| Compound | Space group | Functional | Remark | ΔH_f [eV/atom] |
|---|---|---|---|---|
| Ti4Si2CN | P-3m1 | r2SCAN-L | - | -1.03 |
| strontium calcium copper nitride (SrCa2CuN) | P4/mmm | PET-OMAD-S (machine-learned potential) | - | -0.37 |
| Ag4Zn intermetallic | Immm | HSE06 | - | -0.02 |
| NbCoNiSi2 | I-4m2 | r2SCAN | - | -0.54 |
| TaW2 | Cmme | rMS-RPBEl | doubtful: it includes the strain energy of another functional's geometry | -0.04 |
| CdHg5Se2Te4 | Cm | vdW-DF3-opt2 | doubtful: it includes the strain energy of another functional's geometry | -0.17 |
| francium indium sulfide (FrInS2) | C2/c | PET-MAD-S 1.6 (machine-learned potential) | - | -1.13 |
| lanthanum nickel arsenide (LaNiAs) | P63/mmc | HSE06 | - | -1.25 |